Simulation summary

We ran r2SCAN+rVV10 on LiPbO$_2$H (space group Pc, No. 7) and found that its mass per unit volume is 5.92 g/cm^3 and its cohesive energy is 3.93 eV atom⁻¹.
We ran r²SCAN on the sodium tin arsenide NaSn$_2$As$_2$ (space group R$\bar{3}$m, No. 166) and found that its heat of formation is -0.3 eV atom⁻¹.
When the cesium nickel oxide Cs$_9$Ni$_8$O$_{17}$ (space group Imm2, No. 44) is calculated with r2SCAN+U, the net magnetization is 0.0 μB/atom.
We ran r2SCAN+U on Cs2Ba2V3F12 (space group P-3m1) and found that its calculated E$_g$ is 3.3 eV.
When the thallium nickel iron chloride Tl$_2$NiFeCl$_6$ (space group P4/mmm, No. 123) is calculated with r2SCAN+U+rVV10, the V/N is 23 A^3/atom.
We ran r2SCAN+U on the lanthanum copper iron oxide La$_2$CuFeO$_6$ (space group R$\bar{3}$, No. 148) and found that its mass per unit volume is 6.94 g/cm^3 and its energy relative to the most stable decomposition products is -3 meV/atom.
We ran r²SCAN on the titanium bismuth nitride Ti$_3$BiN (space group Cmcm, No. 63) and found that its B$_0$ is 119 GPa.
When the lithium scandium sulfide LiScS$_2$ (space group P4/mmm, No. 123) is calculated with r²SCAN, the net magnetization is 0.0 μB/atom.
We ran r²SCAN on VCO$_3$ (space group R$\bar{3}$c, No. 167) and found that its V/N is 10 A^3/atom.
When the potassium manganese selenide KMnSe$_2$ (space group C2/c, No. 15) is calculated with GGA-PBE, the net magnetization is 0.0 μB/atom.
We ran r2SCAN+rVV10 on Mn4CBr4 (space group I-4) and found that its heat of formation is -0.6 eV atom⁻¹.
When Mn$_2$Ni$_4$InSn intermetallic (space group P4mm, No. 99) is calculated with r²SCAN, the highest magnetic moment on any atom is 3.79 μ_B, the magnetic polarization J is 0.98 T, the magnitude of the spin polarisation P at the Fermi energy is 25 % and the ferromagnetic stabilization energy relative to the lowest competing magnetic order is 5 meV per magnetic atom.
When the lanthanum molybdenum oxide La$_2$MoO$_6$ (space group Ccce, No. 68) is calculated with GGA-PBE, the heat of formation is -2.9 eV atom⁻¹.
We ran r²SCAN on AlBe$_4$C$_2$N (space group P$\bar{3}$m1, No. 164) and found that its net magnetization is 0.0 μB/atom.
We ran HSE on orthorhombic RbLi₂TaO₄ (rubidium lithium tantalum oxide) (space group Ama2, #40) and found that its calculated direct band gap is 5.86 eV.
When TlHgSbTe3 (space group Cc) is calculated with r2SCAN+rVV10, the heat of formation is -0.2 eV atom⁻¹.
We ran r²SCAN on Ag$_2$TiIn intermetallic (space group I4/mmm, No. 139) and found that its modulus of rigidity (G) is 33 GPa and its elastic modulus is 90 GPa.
When the rubidium thallium lutetium fluoride Rb$_2$TlLuF$_6$ (space group P2$_1$/c, No. 14) is calculated with HSE, the calculated E$_g$ is 6.2 eV.
When KVTcO5 (space group P21/m) is calculated with r2SCAN+U, the mass per unit volume is 3.88 g/cm^3 and the energy relative to the most stable decomposition products is 10 meV/atom.
We ran r²SCAN on the chromium aluminum carbide Cr$_3$AlC (space group Pm$\bar{3}$m, No. 221) (nonmagnetic calculation) and found that its mass per unit volume is 5.76 g/cm^3, its cohesive energy is 4.19 eV atom⁻¹ and its N(E$_F$) is 0.85 per eV per atom.
When the thallium yttrium telluride TlYTe$_2$ (space group P6$_3$/mmc, No. 194) is calculated with r2SCAN+rVV10, the heat of formation is -1.2 eV atom⁻¹.
When AuBe5 (space group F-43m) is calculated with GGA-PBE, the net magnetization is 0.0 μB/atom.
When the gadolinium silver germanide GdAgGe (space group P$\bar{6}$2m, No. 189) is calculated with r²SCAN, the B$_0$ is 88 GPa.
We ran a learned potential on Mg$_2$Li$_4$P$_2$Te (space group P3m1, No. 156) and found that its energy of the lowest competing structure found in a search relative to this crystal (both relaxed with a machine-learning potential, not DFT) is -12 meV/atom.